compound  space group  case  method  remark  result
first intermediate in the aqueous cleavage of the Si-N bond of Si(OSiH3)(NH2)2-NHSiH3 (a cluster model of silicon oxynitride) by water  -  3 further explicit waters, in pure water, associative path; at this point: adduct  B3LYP-D4/C-PCM  -  d(Si–N) for the bond to the leaving group 1.734 Å
reaction Al(N(CH3)2)(Cp)* → Al(Cp)* + N(CH3)2* on Al-terminated θ-CuAl2(001)  -  -  rev-vdW-DF2  this method puts whole depositions too far uphill  ΔrE for separately adsorbed species 0.51 eV
reaction CoH(PF3)4(g) + 3 SiH2Cl2(g) → CoSi(s) + 2 SiHCl3(g) + 4 PF3(g) + 5/2 H2(g)  -  -  RPBE//rev-vdW-DF2  this method missed its lab check, putting depositions too far uphill  reaction energy (electronic) 0.32 eV; reaction free energy at 200 °C with each gas at 1 bar -2.99 eV; reaction free energy at 300 °C with each gas at 1 bar -3.61 eV; reaction free energy at 400 °C with each gas at 1 bar -4.21 eV
gas-phase reaction B(NH2)(NMe2)2 → B(NH2)(NMe2) + NMe2  -  -  a collision-limit estimate on r2SCAN-D4//PBE0-D3(BJ)  not checked against measurements  log10 of the upper-bound first-order rate constant (s⁻¹) in the high-pressure limit at 200 °C -25.6; log10 of the upper-bound first-order rate constant (s⁻¹) in the high-pressure limit at 300 °C -17.6; log10 of the upper-bound first-order rate constant (s⁻¹) in the high-pressure limit at 400 °C -12.0
a-InGaO (In:Ga = 1:1)  -  O atom (bonded to 3 Ga; 3.23 Å from the defect) at an O vacancy holding one H (charge +1; as H on metal; the missing O was bonded to 2 In and 2 Ga; nearest metals In at 2.2 Å, Ga at 2.4 Å, Ga at 2.4 Å, In at 2.8 Å and Ga at 3.4 Å)  HSE06 on r2SCAN geometries  such values missed their lab check; a learned potential made the glass  electric quadrupole coupling constant C_Q of the O-17 nucleus 5.33 MHz
wurtzite AlN with Y on 8.33% of the cation sites  -  (0001) film at -3% biaxial strain, one quasi-random Al44Y4N48 cell  r2SCAN  not checked against measurements  ε11^S (static, ⊥ c) 8.14; static dielectric constant parallel to c at constant strain, ε∥^S 9.65
gas-phase dissociative ionization e⁻ + PhEt → C8H9⁺ (SMILES C[CH]c1ccccc1) + H + 2 e⁻  -  parent molecule: ethylbenzene  B2GP-PLYP-D3(BJ)//ωB97X-D3(BJ)  this method's mean absolute error is over its lab check's limit  thermochemical threshold Eth(0 K) 10.33 eV
amorphous InGaZnO4 generated with a cooling rate of 270 K/ps  -  In atom (with a share of the trapped electrons; neighbours O at 2.08, 2.13 and 2.29 Å; nearest metal In at 3.08 Å; 1.74 Å from the defect) at an O vacancy (charge 0; the missing O was bonded to 2 In and 1 Ga; nearest metals In at 1.7 Å, In at 2.1 Å, Ga at 2.4 Å, Ga at 3.1 Å and Ga at 3.4 Å)  r2SCAN  not checked against measurements; a learned potential made the glass; the structure isn't a minimum in HSE06; with the core hole its sign may differ  In 1s binding energy shift in the initial-state approximation, relative to the In mean in the pristine film -0.03 eV; initial-state chemical shift of the In 1s XPS binding energy from the same atom's defect-free value -0.08 eV
clean α-MoO3(010)  -  ligand transfer O* + SO2Cl2 → O-SO2Cl* + Cl*, which hands Cl to a top Mo atom (originally bonded to 6 O), 1.29 nm² surface cell  rev-vdW-DF2//r2SCAN+rVV10  not checked against measurements; a lower path may exist; the slab may be too thin  intrinsic barrier from the adsorbed state 2.30 eV; TS energy relative to separated reactants 2.03 eV; Eb,rev 1.46 eV; overall activation barrier (maximum energy increase from any state to a subsequent one) 2.30 eV
bixbyite In2O3  Ia-3, no. 206  barium substituting for indium (BaIn), 8a site, 6-fold coordinated by O, average neighbour distance 2.18 Å, at the chemical potentials giving the lowest formation energy, μ_Ba = -4.82 eV and μ_In = -2.98 eV referenced to the elements  r2SCAN with HSE06 band edges  not converged with the cell's size; not checked against measurements  E_form at the VBM (q = -1) 4.38 eV; formation energy ΔEf with the Fermi level at the center of the bandgap 3.07 eV
MoOBr4* → MoOBr3* + Br* on the Si-terminated Mo3Si(110) surface  -  -  optB88-vdW//rev-vdW-DF2  the same calculation in rev-vdW-DF2 missed its lab check  transition-state energy relative to the adsorbed reactant 0.09 eV; ETS relative to the gas-phase reactant -3.71 eV
3-atom platinum cluster on the (111) surface of silver  -  no reaction with the surface  r2SCAN+rVV10  this method missed its lab check  energy of the heaped or upright form less the flat-lying form 1.38 eV
the transition state of the gas-phase ligand exchange Pt(CH3)2(CO)2 + AlCl3 → Pt(CH3)Cl(CO)2 + Al(CH3)Cl2  -  singlet path  ωB97X-D3(BJ)  -  imag. freq. (abs. value) 123 cm-1; Hirshfeld charge of the first reactant fragment 0.34 e
XeF2 adsorbed on silanol-terminated α-cristobalite SiO2(101), 4.9 single (non-geminal) silanols per nm²  -  coverage 0.61 per nm², reacted: split into XeOHF (with OH from the surface, unbound) and F (on Si), 1 Xe-F bond opened  RPBE-D3//r2SCAN+rVV10  the same calculation in r2SCAN+rVV10 missed its lab check; other products may be lower  energy change on reactive adsorption of the gas-phase molecule (negative if exothermic) -0.69 eV
gas-phase reaction Ru(C2H5)Cp(CO)2 + Si(OH)(NH2)3 → Ru(OSi(NH2)3)(C2H5)(CO)2 + CpH  -  second reactant: a molecular model of a silanol on nitride; surface modeled: silicon nitride  transition-state theory with Eckart tunneling on ωB97M-V//ωB97X-D3(BJ)  not checked against measurements; another of the model's groups binds in the highest saddle, which may lie too low; part of the path wasn't followed, so the barrier may be higher  log10 per-collision reaction probability (HPL, 100 °C) -19.5; log10 per-collision reaction probability (HPL, 200 °C) -17.1; log10 per-collision reaction probability (HPL, 300 °C) -15.5; log10 per-collision reaction probability (HPL, 400 °C) -14.4
ordinary In–O bond in the vicinity of the interface of amorphous Al2O3 on amorphous InGaZnO4  -  2.0 Å into the amorphous InGaZnO4 from interface 1, total charge 0, reaction: In-O + H2O → In-OH + H-O  r2SCAN + harmonic transition-state theory  one path at one site in one model; the bonds that change differ from those named; only H's modes are counted, with one too many at the saddle; no tunnelling; not checked against measurements  ratio of forward rate constants for H and D, kf(H)/kf(D), at 125 °C 0.9; ratio of forward rate constants for H and D, kf(H)/kf(D), at 400 °C 0.9; hydrogen-to-deuterium isotope effect on the backward reaction rate at 125 °C 0.9; hydrogen-to-deuterium isotope effect on the backward reaction rate at 400 °C 0.9